Crystal & Space group & Case & Functional & Remark & Result \\
\hline
Zn$_4$SeS$_3$ & P-43m & Gd incorporated on the Zn sublattice, an ordered alloy & DD-RSH-CAM & - & distance from the Gd atom to its nearest neighbour, S (charge +1) 2.60 Å; displacement of the Gd atom from the lattice site (charge +1) 0.10 Å; distance from the Gd atom to its nearest neighbour, S (charge -1) 2.60 Å; displacement of the Gd atom from the lattice site (charge -1) 0.27 Å \\
gas-phase VOCl$_3$ + (CH$_3$)$_3$CNH$_2$ ⟶ VO((CH$_3$)$_3$CNH)Cl$_2$ + HCl & - & - & transition-state theory with Eckart tunneling on ωB97M-V//ωB97X-D3(BJ) & this method missed its lab check on rates & log10 of the reaction probability per collision (100 °C, high-pressure limit) -12.1; log10 of the reaction probability per collision (200 °C, high-pressure limit) -10.9; log10 of the reaction probability per collision (300 °C, high-pressure limit) -10.0; log10 of the reaction probability per collision (400 °C, high-pressure limit) -9.4 \\